First-principles data

## orthorhombic Ag4 In3 Sr2 (space group Cmce, orthorhombic)
r2SCAN results
average atomic basin volume of strontium from Bader analysis: 20.4 Å^3
average atomic basin volume of silver from Bader analysis: 25.3 Å^3
average atomic basin volume of indium from Bader analysis: 26.1 Å^3

## monoclinic Na2 Pu1 Se4 U1 (space group P2/m, monoclinic)
HSE06 results
calculated bandgap: 0.52 eV

## rhombohedral In1 Li4 O8 Rh3 (space group R-3m, rhombohedral)
r2SCAN results
O 2p orbital occupancy per atom: 5.0
DOS-weighted average of E − E_VBM over occupied O 2p states: -4.19 eV

## monoclinic Cl6 Na1 Pu1 Rb2 (space group P21/c, monoclinic)
r2SCAN+rVV10 results
energy separation to the next valence band of the same spin: 0.00 eV
energy offset to the valence-band maximum of the other spin channel: 2.64 eV

## monoclinic Cs4 Ge1 Te6 (space group P21/c, monoclinic)
r2SCAN+rVV10 results
ΔE_hull: 0.0 meV atom⁻¹
cohesive energy per atom: 2.89 eV/atom
theoretical density: 4.77 g/cc
E_form (SOC): -0.874 eV/atom
lab value: Cs4 Ge1 Te6 (monoclinic): density = 4.73 g/cm³ (X-ray density from lattice parameters)

## orthorhombic Cu1 Rh2 Zr3 (space group Cmmm, orthorhombic)
r2SCAN results
reflectivity for light of wavelength 450 nm: 33 %
reflectivity for light of wavelength 550 nm: 49 %
reflectivity for light of wavelength 633 nm: 63 %
reflectivity for light of wavelength 650 nm: 65 %

## cubic K4 Li1 O12 Pu3 (space group Im-3m, cubic)
r2SCAN results
first-neighbor distance r(Pu–O): 1.87 angstrom
first-neighbor distance r(Li–O): 2.36 angstrom
first-neighbor distance r(K–O): 2.99 angstrom

## K2HfBr5Cl (space group I4mm)
r2SCAN+rVV10 results
electron band mass: 1.40 mₑ

## C10H14O3S2 (space group P21)
r2SCAN+rVV10 results
effective mass of electrons at an angle of 6° to the normal of the (100) plane: 3.2 mₑ
electron m* (∥ b): 9.5 mₑ
me* (6° from [001]): 11 mₑ

## orthorhombic La1 Mg7 Ni5 (space group Imm2, orthorhombic)
r2SCAN results
N(EF): 0.49 per eV per atom

## monoclinic As1 La4 Se2 Te1 (space group P2/m, monoclinic)
r2SCAN+rVV10 results
N(EF): 0.46 per eV per atom

## rhombohedral Ba1 Cu1 Ga1 Sr1 (space group R3m, rhombohedral)
r2SCAN+rVV10 results
ħω_p (intraband, unscreened): 2.56 eV
lowest principal unscreened plasma frequency: 1.88 eV
lowest plasmon frequency: 9.10 eV
−ε′/ε″ (633 nm): 0.97
solar energy absorption of an opaque layer: 37 %
visible light transmittance of a 10 nm film: 49 %

## ZrIrSn (space group P-62c)
r2SCAN results
Sn 5p orbital occupancy per atom: 2.9
normalized first moment of the occupied Sn 5p projected density of states about EF: -3.70 eV

## hexagonal Au4 Ba1 Ca1 (space group P6/mmm, hexagonal)
r2SCAN results
remark: metallic, and in good metals electrons carry most of the heat
ratio of bulk modulus to shear modulus: 3.39
longitudinal sound velocity vL: 2.85 km s⁻¹
shear wave velocity: 1.31 km s⁻¹
mean sound velocity vm: 1.48 km s⁻¹
Debye temperature: 149 K
minimum lattice thermal conductivity κ_min: 0.35 W m⁻¹ K⁻¹

## cubic F12 Pd4 Sr1 (space group Im-3, cubic)
HSE06 results
calculated bandgap: 0.26 eV

## tetragonal Al4 Fe2 Sc1 (space group I4/mmm, tetragonal)
r2SCAN results
interband contribution to ε2 at 0.5 eV: 44
interband contribution to ε2 at 0.75 eV: 34
interband contribution to ε2 at 1 eV: 28
interband contribution to ε2 at 1.25 eV: 27
interband contribution to ε2 at 1.5 eV: 21
interband contribution to ε2 at 2 eV: 18